Computed values

gaseous NbO(OH), name: hydroxooxoniobium by ωB97M-V//ωB97X-D3(BJ) → Nb 4d AO contribution to the ionized MO (vertical ionization) 80 %, O 2p AO contribution to the ionized MO (vertical ionization) 11 %, ionized-orbital character not attributable to occupied free-atom shells (vertical ionization) 8 %, hole-orbital RMS radius (vertical ionisation) 1.4 angstrom
gaseous Nb(OH)4, name: tetrahydroxoniobium by ωB97M-V//ωB97X-D3(BJ) → Nb 4d AO contribution to the ionized MO (vertical ionization) 69 %, O 2p AO contribution to the ionized MO (vertical ionization) 14 %, Nb 5s AO contribution to the ionized MO (vertical ionization) 8 %, ionized-orbital character not attributable to occupied free-atom shells (vertical ionization) 6 %, hole-orbital RMS radius (vertical ionisation) 1.4 angstrom
gaseous Nb(NMe2)3, name: tris(dimethylamido)niobium by ωB97M-V//ωB97X-D3(BJ) → Nb 4d AO contribution to the ionized MO (vertical ionization) 83 %, Nb 5s AO contribution to the ionized MO (vertical ionization) 6 %, hole-orbital RMS radius (vertical ionisation) 1.5 angstrom
gaseous Nb(NH2)4, name: tetraamidoniobium by ωB97M-V//ωB97X-D3(BJ) → Nb 4d AO contribution to the ionized MO (vertical ionization) 84 %, H 1s AO contribution to the ionized MO (vertical ionization) 12 %, hole-orbital RMS radius (vertical ionisation) 1.4 angstrom
gaseous Nb(NtBu)Br, name: bromo(tert-butylimido)niobium by ωB97M-V//ωB97X-D3(BJ) → Nb 4d AO contribution to the ionized MO (vertical ionization) 86 %, Br 4p AO contribution to the ionized MO (vertical ionization) 8 %, ionized-orbital character not attributable to occupied free-atom shells (vertical ionization) 5 %, hole-orbital RMS radius (vertical ionisation) 1.4 angstrom
gaseous Nb(NtBu)Cl, name: (tert-butylimido)chloroniobium by ωB97M-V//ωB97X-D3(BJ) → Nb 4d AO contribution to the ionized MO (vertical ionization) 86 %, Cl 3p AO contribution to the ionized MO (vertical ionization) 7 %, ionized-orbital character not attributable to occupied free-atom shells (vertical ionization) 5 %, hole-orbital RMS radius (vertical ionisation) 1.4 angstrom
gaseous NbCl, name: niobium monochloride by ωB97M-V//ωB97X-D3(BJ) → Nb 4d AO contribution to the ionized MO (vertical ionization) 81 %, Cl 3p AO contribution to the ionized MO (vertical ionization) 13 %, ionized-orbital character not attributable to occupied free-atom shells (vertical ionization) 6 %, hole-orbital RMS radius (vertical ionisation) 1.5 angstrom
gaseous Nb(O)H2, name: dihydridooxoniobium by ωB97M-V//ωB97X-D3(BJ) → Nb 4d AO contribution to the ionized MO (vertical ionization) 78 %, Nb 5s AO contribution to the ionized MO (vertical ionization) 14 %, ionized-orbital character not attributable to occupied free-atom shells (vertical ionization) 5 %, hole-orbital RMS radius (vertical ionisation) 1.4 angstrom
gaseous NbFCl3, name: trichlorofluoroniobium by ωB97M-V//ωB97X-D3(BJ) → Nb 4d AO contribution to the ionized MO (vertical ionization) 64 %, Cl 3p AO contribution to the ionized MO (vertical ionization) 25 %, ionized-orbital character not attributable to occupied free-atom shells (vertical ionization) 6 %, hole-orbital RMS radius (vertical ionisation) 1.6 angstrom
gaseous NbCl2, name: niobium dichloride by ωB97M-V//ωB97X-D3(BJ) → Nb 4d AO contribution to the ionized MO (vertical ionization) 48 %, Nb 5s AO contribution to the ionized MO (vertical ionization) 42 %, Cl 3p AO contribution to the ionized MO (vertical ionization) 6 %, ionized-orbital character not attributable to occupied free-atom shells (vertical ionization) 5 %, hole-orbital RMS radius (vertical ionisation) 1.6 angstrom